Calculations on a sheet of VSnS4 [Pmn21] (1 layer) with HISS (remark: doubtful: this k-mesh is coarse for a metal) yield a valence band maximum below the vacuum level of 6.99 eV.
With r²SCAN+D3(BJ), we obtain for a sheet of Sn3GeS4Se4 a valence band maximum below the vacuum level of 6.28 eV.
Calculations on a neutral P-on-As antisite in a sheet of AsP5 (30-atom cell) with PBEsol (remark: doubtful) yield a valence band maximum below the vacuum level of 4.87 eV.
With HSE06, we obtain for the Cd2CuP2O8 (001) surface [P-1] (19.5 Å film) a valence band maximum below the vacuum level of 7.80 eV.
Calculations on a 2D form of ordered NiSe1.5S0.5 with r²SCAN yield a valence band maximum below the vacuum level of 5.29 eV.
With PBEsol, we obtain for the Sr6S5Se (010) surface [C2/m] (6.4 Å film) a valence band maximum below the vacuum level of 3.70 eV.
Calculations on the Ga2SSeTe (010) surface [Cc] (10.3 Å film) with sX-LDA yield a valence band maximum below the vacuum level of 5.82 eV.
Calculations on the RbCuO2 (100) surface [Cmcm] (9.7 Å film) with HSE06 yield a valence band maximum below the vacuum level of 4.68 eV.
Calculations on a film with its surfaces parallel to the (001) planes of germanium ditelluride (GeTe2) (about 12 Å thick, with Se for the outermost Te) with optB86b-vdW yield a valence band maximum below the vacuum level of 5.30 eV.
Calculations on the (010) surface of MgCd3HgTe5 [Cm] (9.2 Å film) with r²SCAN yield a valence band maximum below the vacuum level of 5.58 eV.
Calculations on the Rb2MgCl2Br2 (100) surface [I4/mmm] (12.5 Å film) with PBEsol yield a valence band maximum below the vacuum level of 5.77 eV.
Calculations on the KZnP (11-20) surface [P63/mmc] (8.1 Å film) with HISS yield a valence band maximum below the vacuum level of 4.36 eV.